| crystal | system | method | remark | result |
|---|---|---|---|---|
| surface reaction MoN(CO)(ads) → Mo(CO)(ads) + N(ads) on the Mo/N termination of β-Mo₂N(001) | - | RPBE//rev-vdW-DF2 | this method puts whole depositions too far uphill | reaction energy relative to isolated adsorbed species, without coadsorbate interactions 0.47 eV |
| dissociation of adsorbed HCOOH into adsorbed COOH and H on O-precovered Ru(0001) (11.8 O atoms per nm²) | cell cross-section 1.02 nm^2 | rev-vdW-DF2 | not checked against measurements | reaction energy relative to isolated adsorbed species, without coadsorbate interactions 0.34 eV |
| α-cristobalite SiO₂(101) terminated by 4.9 non-geminal single silanol groups per nm² | reaction O-Hf(NEtMe)3* → O-Hf(NEtMe)(NMeCHMe)* + HNEtMe (hydrogen transfer between ligands; following O-H* + Hf(NEtMe)4 → O-Hf(NEtMe)3* + HNEtMe; the grafted Hf is bonded to one O and one OH of the surface), periodic surface cell, 1.63 nm² | HSE06-D3(BJ)//r²SCAN+rVV10 | not checked against measurements; other bonds change too | ΔE to the non-interacting products (reaction energy) 1.84 eV; reaction energy to the adsorbed products, before desorption 0.62 eV; desorption energy of the gaseous product 1.22 eV |
| Si(100)-(2×1) slab fully H-capped at the dimers, one H per dimer atom | etch step (*O)(*Si)(*SiH)SiH + H2O2(g) → (*O)(*SiH)SiH(OH) + *Si(OH) (H2O2 breaking the Si-Si back bond; O inserted in one of its back bonds), 1.18 nm^2 surface supercell | ωB97M-V//r²SCAN+rVV10 | not checked against measurements | energy of the product relative to the separated reactants -5.11 eV |
| CH₂CHCH* dissociation to CH₂CHC* + H* at the (111) surface of iridium | - | RPBE//rev-vdW-DF2 | not checked against measurements | reaction energy relative to isolated adsorbed species, without coadsorbate interactions -0.17 eV |
| O loss from MoO(N(CH₃)₂)* on the Mo(321) facet giving Mo(N(CH₃)₂)* + O* | - | optB88-vdW//rev-vdW-DF2 | this method puts whole depositions too far uphill | reaction energy relative to isolated adsorbed species, without coadsorbate interactions 0.08 eV |
| bare (110) face of tungsten | reaction C2H3O2* + H2O → AcOH + OH* at a full inhibitor layer of acetic acid (bound by AcOH → C2H3O2* + ½ H2; 7.4 per nm²), simulation cell cross-section 1.48 nm² | RPBE//r²SCAN+rVV10 | r2SCAN+rVV10 missed its lab check on layers' densities and losses | ΔE_rxn (separated reactants → adsorbed products) 1.78 eV; E(separated products) − E(separated reactants) -0.03 eV; ΔE_r for non-interacting reactants going to non-interacting products, with the surface annealed -0.59 eV; desorption energy of the gaseous by-product -1.81 eV |
| Cl-covered Cu(100) (5.9 Cl atoms per nm² on the terrace) | etch step *CuCl + *Cl → CuCl2(g) (the Cu is an adatom, and takes Cl from the terrace), 1.01 nm^2 surface supercell | RPBE//r²SCAN+rVV10 | not checked against measurements | reaction energy to the adsorbed products, before desorption -0.43 eV |